DFT results

| Formula | Case | Method | Remark | Segregation energy relative to the equivalent site in bulk CuAl2 (negative if bound), most stable site [eV] |
|---|---|---|---|---|
| S substituting for Cu at the (112)[1-10] symmetric tilt grain boundary in θ-CuAl2 | 1.21 solute atoms per nm² | r²SCAN | not checked against measurements; may include another fault beside the boundary; a lower structure may exist | -0.99 |